| compound | space group | case | method | remark | result |
|---|---|---|---|---|---|
| gaseous Ta(NtBu)⁻ | - | anion of: (tert-butylimido)tantalum | ωB97M-V//ωB97X-D3(BJ) | - | spin multiplicity of the ground state 3 |
| free pair of neutral gallium and tungsten atoms | - | classical trajectories on the repulsive branch of the lowest potential curve found, at the stated c.m. energy | scalar-relativistic Hartree-Fock | not checked against measurements | momentum-transfer cross section at 100 eV 4.60 Å²; momentum-transfer cross section at 300 eV 2.90 Å²; momentum-transfer cross section at 1000 eV 1.64 Å²; momentum-transfer cross section at 3000 eV 0.924 Å² |
| Cu2O(100) with 5.6 bridging OH per nm² (a model of copper's native oxide) | - | reaction Ru(cymene)(chd) → C16H21Ru* + H* (by C-H scission; Ru(cymene)(chd) = (1,3-cyclohexadiene)(p-cymene)ruthenium), 1.43 nm² cell, gas at 10 Pa | transition-state theory on r2SCAN+rVV10 | this method missed its lab check on sticking probabilities; a by-product's leaving isn't counted; a lower path may exist; crowded by its periodic images; the product can fall back, so it assumes a further step that takes 1 s; with estimated vibrations | log10 of the net turnover frequency in s⁻¹ at 150 °C, neglecting competing reactions -19.0; log10 of the net turnover frequency in s⁻¹ at 250 °C, neglecting competing reactions -18.2; log10 of the net turnover frequency in s⁻¹ at 350 °C, neglecting competing reactions -17.9; log10 of the net turnover frequency in s⁻¹ at 450 °C, neglecting competing reactions -17.7 |
| amorphous In-Ga-Zn-O (In:Ga:Zn = 2:1:1) | - | O atom (bonded to 2 In and 2 Zn at 1.98 to 2.23 Å), defect-free quenched configuration #2 | r2SCAN with semicore states | such values missed their lab check; a learned potential made the glass | ¹⁷O quadrupolar coupling constant C_Q -1.85 MHz |
| the aqueous cleavage of the Si-Si bond of SiH(SiH3)2-SiH3 (a cluster model of silicon) by H2F3⁻ | - | 3 further explicit waters, etchant at 1 mol/L, associative path | LC-ωPBE-D3(BJ)/SMD//B3LYP-D4 | this method missed its lab check | ΔG of the reactant complex vs. separated reactants (25 °C) 31.7 kJ/mol; Gibbs free energy of the first transition state (Si-F bond formation and 3 H transfers) relative to the separated reactants at 25 °C 84.8 kJ/mol; ΔG(INT) vs. separated reactants (adduct, 25 °C) 79.4 kJ/mol; TS2 free energy relative to the sum of the isolated reactants (Si-Si breaking, transfer of 2 H, T = 25 °C) 128.8 kJ/mol; ΔGPC relative to isolated reactants (T = 25 °C) -26.6 kJ/mol |
| dissociation of adsorbed C2H2 into 2 adsorbed CH on Co(0001) | - | - | r2SCAN+rVV10//rev-vdW-DF2 | the same calculation in rev-vdW-DF2 missed its lab check | activation energy (Ea) relative to the adsorbed reactant state 1.60 eV; apparent activation barrier, referenced to the gas-phase reactant -1.51 eV |
| corundum (Al2O3) | - | Nb-on-Al substitution (Nb_{Al}), most stable geometry for each charge state | DD-r2SCAN | not checked against measurements | relaxation volume of the defect with charge +2, electron chemical potential at the VBM 9.3 Å3; ΔV_rel (q = +2, EF = EC) 25.4 Å3; biaxial strain coefficient of the formation energy ((001) plane, tensile strain positive) in charge state +2, Fermi energy at the valence-band maximum -92 meV/%; linear coefficient of E_f(ε) for uniaxial stress in the [100] direction, ε > 0 in tension, charge state +2, εF at the VBM -32 meV/% |
| bare CoSi2(111), ending in a Si-Co-Si trilayer | - | Hf atom (bonded to 4 N, and to 3 Co of the surface) of intact adsorbed Hf(NMe2)4, coverage 0.91 per nm² | r2SCAN+rVV10 | - | smallest bonded Hf–N distance 2.08 Å; longest Hf–N bond length 2.29 Å; smallest r(Hf–Co) to a substrate atom 3.20 Å; longest Hf–Co bond length to the surface 3.26 Å; z − z(top heavy atom of the adsorbate-free surface) 1.8 Å |
| cubic RuSi | #221 | vacancies created by randomly removing Si atoms, c = 11.8/100 per lattice site, or 24% relative to Si sites only, static ions, directional average | r2SCAN + Kubo-Greenwood on PBEsol geometries | not checked against measurements | ρ_res 67.4 uOhm cm; residual resistivity per unit defect concentration 5.7 μΩ cm per % of sites |
| amorphous SiO2 with 1.4 free OH per nm² | - | etch step (*O)2SiF2 + Cl2(g) → (*O)SiClF2 + *OCl (Cl2 breaking the Si-O back bond; once the site has reacted with 1 HF), at the Si that starts bonded to F at 1.58, F at 1.58, O at 1.59 and O at 1.60 Å, whose 1.59 Å bond breaks, 1.45 nm² cell | r2SCAN+rVV10 | one patch of a glass that a learned potential made; one site of one small amorphous model; the surface is metastable, as it has a lower form | E_HOMO − E_vac of the slab before reaction -8.13 eV; vacuum-referenced lowest unoccupied eigenvalue of the slab prior to the step -2.26 eV; change in the slab's outward dipole per simulation cell on going from the unreacted surface to the saddle point 0.18 e Å |
| gas-phase ion-pair formation e⁻ + C6F12O → i-C3F7⁻ + CF3CF2CO⁺ + e⁻ | - | parent molecule: perfluoro(2-methyl-3-pentanone) | PBE0-D3(BJ)//ωB97X-D3(BJ) | not checked against measurements | thermodynamic threshold energy at 0 K 9.33 eV |
| the gas-phase dissociative ionization e⁻ + Ga(iPr) → Ga + iPr⁺ + 2 e⁻ | - | - | CCSD(T)//ωB97X-D3(BJ) | not checked against measurements | thermodynamic threshold energy at 0 K 9.69 eV |
| the reaction MoF6* + H* → MoF5* + HF* on Mo(321) precovered with 10.8 H per nm² | - | 1.11 nm² cell | RPBE//rev-vdW-DF2 | an adsorbed state may be short-lived; a ligand has nearly left the adsorbed molecule; the barrier may be too low, as DFT didn't follow the whole path; only an estimate, as no saddle converged | activation barrier with respect to the separately adsorbed reactants 1.53 eV |
| substitution of C3H4N2 for H2O in aqueous [Co(H2O)6]²⁺ to form [Co(C3H4N2)(H2O)5]²⁺ | - | ligand, in any protonation state: pyrazole | LC-ωPBE-D3(BJ)/SMD//B3LYP-D4 with no outer waters | the same calculation in ωB97M-V/SMD missed its lab check; the method's mean absolute error on like measurements is 8.8 log units | log₁₀ K_bind (25 °C) 3.6 |
| isolated slab with 6 metal-atom layers built from bulk ferroelectric Pca21 Hf0.5Zr0.5O2 in the (100) orientation | - | polarization along c, alternating Hf/Zr cation planes, 26 Å² surface cell with 1 O added per face in a peroxo configuration | r2SCAN+rVV10 | not checked against measurements | bulk-referenced out-of-plane strain between cation planes 1 and 2 (labeled from the face with positive bound polarization charge) 0.1 %; bulk-referenced out-of-plane strain between cation planes 2 and 3 (labeled from the face with positive bound polarization charge) 0.7 %; bulk-referenced out-of-plane strain between cation planes 3 and 4 (labeled from the face with positive bound polarization charge) 0.5 %; bulk-referenced out-of-plane strain between cation planes 4 and 5 (labeled from the face with positive bound polarization charge) 0.7 %; bulk-referenced out-of-plane strain between cation planes 5 and 6 (labeled from the face with positive bound polarization charge) 0.6 % |
| the gas-phase dissociative electron attachment e⁻ + ZnF(NH2) → ZnF + NH2⁻ | - | - | ωB97M-V//ωB97X-D3(BJ) | not checked against measurements | thermodynamic threshold energy at 0 K 2.85 eV |
| amorphous In-Ga-Zn-O (In:Ga:Zn = 2:1:2) | - | O atom (bonded to 3 In and 1 Zn; to 2 In and 1 Zn without the defect; 2.61 Å from the defect) at interstitial H (charge -1; as H on metal; nearest metals In at 1.8 Å, Zn at 1.8 Å, In at 3.0 Å, Zn at 3.1 Å and Zn at 3.2 Å) | HSE06 on r2SCAN geometries | such values missed their lab check; a learned potential made the glass; usually not the lowest form at this charge; the sign means little, as η is near 1 | ¹⁷O quadrupolar coupling constant C_Q 2.57 MHz |
| cleavage of free GeH2FCl⁺ into GeH2Cl and F with the charge retained on the F fragment | - | - | ωB97M-V//ωB97X-D3(BJ) | not checked against measurements | D(0 K) 11.31 eV |
| gas-phase dissociation W(NtBu)(NMe2)2 → W(NtBu)(NMe2) + NMe2 | - | - | B2GP-PLYP-D3(BJ)//ωB97X-D3(BJ) | not checked against measurements; a ground state's spin is unsure | dissociation energy at 0 K 4.39 eV |
| amorphous In-Ga-Zn-O (In:Ga:Zn = 5:1:3) | - | In atom (bonded to 5 O; 3.90 Å from the defect) at interstitial H (charge -1; as a hydroxyl; nearest metals Zn at 2.6 Å, In at 2.6 Å, Zn at 3.0 Å, In at 3.0 Å and In at 3.2 Å) | r2SCAN | such values missed their lab check, which had only other elements; a learned potential made the glass; it may ionize in a larger cell; metals trap two of the electrons, and in HSE06 such forms are almost never as stable as charge +1; includes a lasting rearrangement of the glass | quadrupole coupling constant C_Q of ¹¹⁵In 250 MHz; EFG asymmetry parameter η 0.28 |
| antipolar orthorhombic HfO2 (space group Pbca) in which yttrium and titanium substitute for 6.25% and 3.12% of the cations, respectively, and 1.56% of the oxygen sites are left empty to compensate | - | cell and ions relaxed to zero stress, single Hf29Y2TiO63 SQS cell | PBEsol | not checked against measurements | min(apc, bpc, cpc) 5.018 Å; intermediate pseudo-cubic cell parameter 5.050 Å; length of the longest pseudocubic cell edge 5.226 Å |
| bare Ru(0001) surface | - | tricarbonyl(1,3-cyclohexadiene)ruthenium adsorbed on a full inhibitor layer of ethanol (bound by EtOH → C2H5O* + ½ H2; 5.7 per nm²), less one molecule per cell,, surface cell area 1.57 nm² | r2SCAN+rVV10 | it binds more strongly between the inhibitors | minimum molecule–inhibitor H–H distance 2.14 Å; z-position of the precursor Ru relative to the top heavy atom of the undisturbed layer 2.7 Å; Bader charge of the adsorbate -0.01 e |
| glassy InGaZnO4 | - | O atom (bonded to 1 In, 1 Ga and 1 Zn; 3.00 Å from the defect) at interstitial H (charge -1; as a hydroxyl; nearest metals Ga at 2.5 Å, Ga at 2.7 Å, In at 2.7 Å, Zn at 2.7 Å and Ga at 2.8 Å) | LAK on r2SCAN geometries | such values missed their lab check; a learned potential made the glass; it may ionize in a larger cell; metals trap two of the electrons, and in HSE06 such forms are almost never as stable as charge +1; includes a lasting rearrangement of the glass | ¹⁷O quadrupolar coupling constant C_Q 4.10 MHz |
| isolated slab with 8 metal-atom layers built from bulk ferroelectric Pca21 HfO2 in the (011) orientation | - | polar c direction, ε∥ = -3% (biaxial), each 35 Å² cell carrying 1 extra OH⁻ on its positive surface and 1 extra H⁺ on its negative surface | LDA on r2SCAN+rVV10 geometries | not checked against measurements; it may have no barrier to the lower form; sensitive to the arrangement of H; only metastable | vacuum level step across the film (positive-polarization side minus negative-polarization side) 0.50 eV |
| Td-NbIrTe4 | Pmn21 | r2SCAN structure, axes a < b < c | PBEsol + Boltzmann transport with a constant mean free path | not checked against measurements; without dispersion, so weakly bound layers or chains may lie too far apart | transverse orbital magnetoresistance Δρ/ρ at Bλ = 100 T nm (averaged over three axes) 4.0 %; transverse orbital magnetoresistance Δρ/ρ at Bλ = 1000 T nm (averaged over three axes) 110 %; longitudinal orbital magnetoresistance Δρ/ρ at Bℓ = 100 T nm, averaged over three axes 1.2 %; longitudinal orbital magnetoresistance Δρ/ρ at Bℓ = 1000 T nm, averaged over three axes 11 % |
| conversion of RhCl2* + H* to RhCl* + HCl* on the Si-terminated (011) slab of RhSi in the MnP structure (unit cell with b < a < c) | - | - | r2SCAN+rVV10//rev-vdW-DF2 | the same calculation in rev-vdW-DF2 missed its lab check; no saddle was found on the path | energy of the highest point on the proposed path relative to the reactants adsorbed separately 1.02 eV |
| C filling a single Ni vacancy 3.8 Å beneath the δ-Ni2Si(100) surface with Ni termination | - | C relaxes to an off-site position, axes chosen so that b < a < c | RPBE on rescaled rev-vdW-DF2 geometries | the same calculation in rev-vdW-DF2 missed its lab check on pure metals; the clean slab may be magnetic | reaction energy for replacing one Ni with C, consuming CH4(g) and forming 2 H2(g) and ferromagnetic Ni(s) 4.36 eV |
| gaseous MoOCl(OH) | - | name: chloro(hydroxo)oxomolybdenum | B2GP-PLYP-D3(BJ)//ωB97X-D3(BJ) | not checked against measurements | ionisation energy (vertical) 8.75 eV; adiabatic IP 8.45 eV; vertical electron affinity EA_v 1.39 eV; EA_ad 1.62 eV; first VDE of the corresponding monoanion 1.76 eV |
| B/P co-doped amorphous silica (3 B and 2 P per 14 Si, Si28B6P4O75 supercell) | - | one Xe atom, most favorable site in one cell, center to nearest glass atom 2.95 Å before insertion, shortest contact after insertion 3.18 Å for Xe–O | rev-vdW-DF2 on r2SCAN+rVV10 geometries | not checked against measurements; the glass is a bond-switching model | dissolution energy (referenced to the free gas, negative if favorable) -0.07 eV |
| glassy phosphosilicate network of composition Si32P4O74 with 0.125 P atoms per Si | - | reaction Si-O + H2O → Si-OH + H-O of one molecule with one Si-O bond, average of 3 typical bonds | r2SCAN on r2SCAN+rVV10 geometries | barely checked against measurements; the glass is a bond-switching model; probably about 0.2 eV too low, to judge by coupled cluster on molecules | E_act with respect to the molecule's most favorable state next to the bond 1.79 eV |
| gas-phase ion-pair formation e⁻ + PtHMe3 → PtMe3⁺ + H⁻ + e⁻ | - | - | CCSD(T)//ωB97X-D3(BJ) | not checked against measurements | thermodynamic threshold energy at 0 K 8.17 eV |
| amorphous Si3N4 with 4.3 NH2 and 4.3 NH per nm² | - | reaction N-H* + Mo(PhEt)2 → N-Mo(PhEt)(PhEt·H)* (Mo(PhEt)2 = bis(ethylbenzene)molybdenum), 1.16 nm² cell | HSE06-D3(BJ)//r2SCAN+rVV10 | not checked against measurements; a structure isn't fully relaxed; its edge-sharing tetrahedra may be unusually reactive; one patch of a glass that a learned potential made; the slab has a lower form | reaction energy before product desorption, relative to the separated reactants, with the surface annealed 0.19 eV |